Computed values

Crystal	Symmetry	Method	Result
Ba2SrBi2	P4/mbm	r2SCAN+rVV10	electrons per atom (filled shells, Ba 5p) 6.0; band centre from the Fermi level (filled shells, Ba 5p) -13.75 eV; electrons per atom (filled shells, Bi 6s) 1.9; band centre from the Fermi level (filled shells, Bi 6s) -9.82 eV; electrons per atom (filled shells, Bi 6p) 4.8; band centre from the Fermi level (filled shells, Bi 6p) -1.30 eV
Ba<sub>2</sub>Cd<sub>2</sub>Sb<sub>4</sub>Th	C2/m, no. 12	r2SCAN+rVV10	electrons per atom (filled shells, Ba 5p) 6.0; band centre from the valence band top (filled shells, Ba 5p) -13.98 eV; electrons per atom (filled shells, Th 6d) 2.6; electrons per atom (filled shells, Th 5f) 0.6; band centre from the valence band top (filled shells, Th 5f) -1.19 eV; electrons per atom (filled shells, Cd 4d) 10
Cu<sub>2</sub>FeO<sub>4</sub>	I4<sub>1</sub>/amd, no. 141	r2SCAN+U	electrons per atom (filled shells, Cu 3d) 9.1; band centre from the Fermi level (filled shells, Cu 3d) -3.71 eV; electrons per atom (filled shells, Fe 3d) 5.7; band centre from the Fermi level (filled shells, Fe 3d) -5.52 eV; electrons per atom (filled shells, O 2p) 5.1; band centre from the Fermi level (filled shells, O 2p) -3.25 eV
GePd<sub>8</sub>Sb<sub>2</sub>	Immm, no. 71	r2SCAN	electrons per atom (filled shells, Pd 4d) 9.4; band centre from the Fermi level (filled shells, Pd 4d) -3.19 eV; electrons per atom (filled shells, Ge 4s) 1.5; band centre from the Fermi level (filled shells, Ge 4s) -9.25 eV; electrons per atom (filled shells, Ge 4p) 2.6; band centre from the Fermi level (filled shells, Ge 4p) -4.40 eV
C<sub>12</sub>H<sub>8</sub>BrFO	Cc, no. 9	r2SCAN+rVV10	electrons per atom (filled shells, C 2p) 2.8; band centre from the valence band top (filled shells, C 2p) -5.08 eV; electrons per atom (filled shells, H 1s) 0.7; band centre from the valence band top (filled shells, H 1s) -6.16 eV; electrons per atom (filled shells, O 2p) 4.3; band centre from the valence band top (filled shells, O 2p) -5.14 eV
C<sub>2</sub>GeS<sub>3</sub>Sc<sub>6</sub>	C2/m, no. 12	r2SCAN	electrons per atom (filled shells, C 2p) 3.5; band centre from the Fermi level (filled shells, C 2p) -1.97 eV; electrons per atom (filled shells, S 3p) 4.8; band centre from the Fermi level (filled shells, S 3p) -4.28 eV
HgCdRe2O8	C2/m	r2SCAN+rVV10	electrons per atom (filled shells, O 2p) 4.7; band centre from the valence band top (filled shells, O 2p) -3.31 eV
AsGaNSr<sub>2</sub>	P2<sub>1</sub>/m, no. 11	r2SCAN	electrons per atom (filled shells, Ga 4s) 1.1; band centre from the Fermi level (filled shells, Ga 4s) -7.36 eV; electrons per atom (filled shells, Ga 4p) 2.0; band centre from the Fermi level (filled shells, Ga 4p) -3.90 eV; electrons per atom (filled shells, As 4s) 1.6; band centre from the Fermi level (filled shells, As 4s) -11.27 eV
AlHf<sub>6</sub>Zr	Amm2, no. 38	r2SCAN	electrons per atom (filled shells, Hf 5d) 3.0; band centre from the Fermi level (filled shells, Hf 5d) -1.56 eV; electrons per atom (filled shells, Zr 4d) 3.2; band centre from the Fermi level (filled shells, Zr 4d) -1.51 eV; electrons per atom (filled shells, Al 3p) 2.5; band centre from the Fermi level (filled shells, Al 3p) -2.38 eV
tetragonal Pt4Cu2In2B	I4/mmm	r2SCAN	electrons per atom (filled shells, In 5p) 2.2; band centre from the Fermi level (filled shells, In 5p) -4.62 eV; electrons per atom (filled shells, B 2p) 2.6; band centre from the Fermi level (filled shells, B 2p) -5.96 eV
C<sub>13</sub>H<sub>9</sub>ClOS	P2<sub>1</sub>, no. 4	r2SCAN+rVV10	electrons per atom (filled shells, C 2p) 2.8; band centre from the valence band top (filled shells, C 2p) -4.79 eV; electrons per atom (filled shells, H 1s) 0.7; band centre from the valence band top (filled shells, H 1s) -6.06 eV; electrons per atom (filled shells, O 2p) 4.6; band centre from the valence band top (filled shells, O 2p) -3.05 eV
As<sub>4</sub>CrLa<sub>2</sub>Pd<sub>3</sub>	P-4m2, no. 115	r2SCAN	electrons per atom (filled shells, Pd 4d) 9.2; band centre from the Fermi level (filled shells, Pd 4d) -3.74 eV; electrons per atom (filled shells, As 4s) 1.6; band centre from the Fermi level (filled shells, As 4s) -11.59 eV; electrons per atom (filled shells, As 4p) 3.6; band centre from the Fermi level (filled shells, As 4p) -3.84 eV
orthorhombic SrCeNi2Ge4	Amm2	r2SCAN	electrons per atom (filled shells, Ce 5d) 2.3; band centre from the Fermi level (filled shells, Ce 5d) -2.72 eV; electrons per atom (filled shells, Ce 4f) 1.1; band centre from the Fermi level (filled shells, Ce 4f) -0.41 eV; electrons per atom (filled shells, Ni 3d) 8.9; band centre from the Fermi level (filled shells, Ni 3d) -2.13 eV
LaNiRhGaAs	P4/nmm	r2SCAN	electrons per atom (filled shells, La 5d) 2.1; band centre from the Fermi level (filled shells, La 5d) -2.75 eV; electrons per atom (filled shells, La 4f) 0.2; band centre from the Fermi level (filled shells, La 4f) -1.86 eV; electrons per atom (filled shells, Ni 3d) 8.9; band centre from the Fermi level (filled shells, Ni 3d) -1.70 eV
Au<sub>2</sub>Mg<sub>4</sub>Sn	R-3m, no. 166	r2SCAN	electrons per atom (filled shells, Au 5d) 9.8; band centre from the Fermi level (filled shells, Au 5d) -5.16 eV; electrons per atom (filled shells, Sn 5s) 1.8; band centre from the Fermi level (filled shells, Sn 5s) -7.47 eV; electrons per atom (filled shells, Sn 5p) 4.0; band centre from the Fermi level (filled shells, Sn 5p) -2.90 eV
AgIn<sub>5</sub>Sn	C2/c, no. 15	r2SCAN	electrons per atom (filled shells, Ag 4d) 9.8; band centre from the Fermi level (filled shells, Ag 4d) -5.25 eV; electrons per atom (filled shells, In 5s) 1.3; band centre from the Fermi level (filled shells, In 5s) -4.83 eV; electrons per atom (filled shells, In 5p) 1.8; band centre from the Fermi level (filled shells, In 5p) -3.51 eV
Br<sub>4</sub>Mn<sub>3</sub>O<sub>4</sub>Sb<sub>2</sub>	Cmce, no. 64	r2SCAN+U+rVV10	electrons per atom (filled shells, O 2p) 5.1; band centre from the valence band top (filled shells, O 2p) -4.17 eV; electrons per atom (filled shells, Br 4p) 5.6; band centre from the valence band top (filled shells, Br 4p) -2.54 eV
IrTa<sub>2</sub>V	P4<sub>2</sub>/mmc, no. 131	r2SCAN	electrons per atom (filled shells, Ta 5d) 4.1; band centre from the Fermi level (filled shells, Ta 5d) -2.71 eV; electrons per atom (filled shells, V 3d) 3.8; band centre from the Fermi level (filled shells, V 3d) -1.73 eV; electrons per atom (filled shells, Ir 5d) 7.8; band centre from the Fermi level (filled shells, Ir 5d) -3.80 eV
Ge<sub>4</sub>Ho<sub>3</sub>Pd<sub>4</sub>	Immm, no. 71	r2SCAN	electrons per atom (filled shells, Ge 4p) 3.0; band centre from the Fermi level (filled shells, Ge 4p) -3.07 eV
Cs2CeAcS4	P2/m	r2SCAN+rVV10	electrons per atom (filled shells, Ac 5f) 0.4; band centre from the valence band top (filled shells, Ac 5f) -2.64 eV; electrons per atom (filled shells, S 3p) 4.9; band centre from the valence band top (filled shells, S 3p) -2.81 eV
AgCu<sub>6</sub>Pt	P4/mmm, no. 123	r2SCAN	electrons per atom (filled shells, Pt 5d) 9.3; band centre from the Fermi level (filled shells, Pt 5d) -3.28 eV; electrons per atom (filled shells, Cu 3d) 9.8; band centre from the Fermi level (filled shells, Cu 3d) -2.61 eV; electrons per atom (filled shells, Ag 4d) 9.8; band centre from the Fermi level (filled shells, Ag 4d) -5.38 eV
Al<sub>6</sub>GdY	P-6m2, no. 187	r2SCAN	electrons per atom (filled shells, Gd 5d) 2.6; band centre from the Fermi level (filled shells, Gd 5d) -2.14 eV; electrons per atom (filled shells, Gd 4f) 7.0; band centre from the Fermi level (filled shells, Gd 4f) -5.05 eV; electrons per atom (filled shells, Y 4d) 2.4; band centre from the Fermi level (filled shells, Y 4d) -2.07 eV
Ca<sub>3</sub>Ga<sub>4</sub>Mg<sub>7</sub>	C2/m, no. 12	r2SCAN	electrons per atom (filled shells, Ga 4s) 1.7; band centre from the Fermi level (filled shells, Ga 4s) -6.12 eV; electrons per atom (filled shells, Ga 4p) 3.7; band centre from the Fermi level (filled shells, Ga 4p) -1.75 eV
Mg<sub>4</sub>Sn<sub>2</sub>Sr	P4<sub>2</sub>/mnm, no. 136	r2SCAN	electrons per atom (filled shells, Sn 5s) 1.7; band centre from the Fermi level (filled shells, Sn 5s) -7.58 eV; electrons per atom (filled shells, Sn 5p) 4.4; band centre from the Fermi level (filled shells, Sn 5p) -2.31 eV